Computed values

Within HSE06 ΔSCF on r²SCAN+rVV10 geometries, an S atom (in F2S; bonded to 2 F, and to 2 Si of the surface) of reacted SF4 (split into F2S (on Si) and 2 × F (on Si)) on H-terminated Si(100)-(2×1) (one H per dimer atom) (adsorbate coverage of 0.85 per nm²) (remark: its lab check passed, but had no case like this; other products may be lower; less sure, as electrons probably drifted into a level that the hole pulls down) is found to have a S 2p3/2 binding energy (referenced to the vacuum level of the adsorbate-free surface, calibrated to one measured line) of 169.20 eV. An O atom (bonded to 1 In and 2 Ga at 1.87 to 2.02 Å) in amorphous In-Ga-Zn oxide (In:Ga:Zn = 1:4:1) (defect-free, quenched sample 1) was studied in LAK on r²SCAN geometries (remark: such values missed their lab check; a learned potential made the glass), where its ¹⁷O quadrupole coupling constant (C_Q) equals 6.68 MHz. Al-site Co at the [11̄0] symmetric tilt Σ3 (111) grain boundary in CsCl-type NiAl (most favorable segregation site, 1 solute per 0.57 nm²) was studied in r²SCAN, where its nearest Ni neighbor distance of the Co solute equals 2.32 Å, its nearest Al neighbor distance of the Co solute equals 2.80 Å, its net atomic charge of the Co solute (Bader) equals 0.13 e, its Hirshfeld magnetic moment on the Co solute atom equals 1.93 μ_B and its V_Vor(Co solute) equals 11.5 Å3. Within rev-vdW-DF2, the reaction BBB* → B2* + B* on Si-terminated tetragonal WSi2(112) (remark: not checked against measurements; an adsorbed atom has sunk below the surface) is found to have a reaction energy E_rxn, non-interacting separate adsorbates of 0.29 eV.